Simulation summary

compound; space group; system; functional; remark; result
palladium thiophosphate; P-3m1, #164; Pd-site vacancy (V_Pd); r²SCAN+rVV10 with HSE06 band edges; -; "unpaired electrons (charge +1) 1; unpaired electrons (charge -1) 1; unpaired electrons (charge -2) 0.00"
ordered Ge0.75Si0.25O2; P3221, #154; interstitial Si (Si_i); r²SCAN with HSE06 band edges; further charges may be stable; "unpaired electrons (charge +4) 0.00; unpaired electrons (charge +3) 1; unpaired electrons (charge +2) 0.00; unpaired electrons (charge 0) 0.00"
BaAgScTe2Se; Cmcm; Te vacancy; r²SCAN+rVV10 with HSE06 band edges; "further charges may be stable; By its imaginary polar vibration the perfect crystal would distort at 0 K, and these numbers are for the undistorted form"; "unpaired electrons (charge +2) 0.00; unpaired electrons (charge +1) 1; unpaired electrons (charge 0) 0.00"
orthorhombic silver indium sulfide; -; interstitial S (S_i); r²SCAN with HSE06 band edges; -; "unpaired electrons (charge +1) 1; unpaired electrons (charge 0) 0.00"